DFT results

crystal	symmetry	system	method	result
Ce4AuPdCu2	Pmmm	-	revPBE	density of states within about 0.2 eV of the Fermi energy 2.285 states/eV per atom
Hg1 Li1 Mg1 Pd1	F4̄3m, #216	-	LDA (VWN)	density of states within about 0.2 eV of the Fermi energy 0.360 states/eV per atom; ⟨vF⟩ 9.286 10⁵ m/s
Pb1 S1 Se1 Sn1	R3m, #160	-	PBEsol	average volume per atom 25.9 Å3/atom
Mg1 Te2 Zn1	P3m1, #156	-	LDA	average volume per atom 30.1 Å3/atom
Hg1 S2 Se2 Zn3	Cm, #8	-1.5% uniaxial strain along [100]	MACE-MPA-0 (machine-learned potential)	average volume per atom 23.4 Å3/atom
Pt2HgS3	P-3m1	-	PBE	calculated VBM–CBM gap 0.00 eV
Al1 Cr2 Hf1 N4	P2/m, #10	-	r2SCAN	density of states within about 0.2 eV of the Fermi energy 0.178 states/eV per atom; near-EF spin polarization -49.91 %; highest spin moment of any atom 2.607 μB
α-LiFeO2-type LiInO₂	-	+2.4% biaxial strain in the (001) plane	LDA+SOC	me* 0.31 m_0
Cd1 S2 Sn1	R3̄m, #166	-	LDA	average volume per atom 21.4 Å3/atom
Re2 Se7 Te1 Ti2	Pm, #6	-	LDA	density of states within about 0.4 eV of the Fermi energy 0.471 states/eV per atom
FePdNi6	P4/mmm	+1.5% biaxial strain in the (001) plane	PET-OMat-S (machine-learned potential)	average volume per atom 11.6 Å3/atom
Mg1 Se2 Zn1	P4/mmm, #123	-	PET-OMAD-S (machine-learned potential)	bulk elastic modulus 70 GPa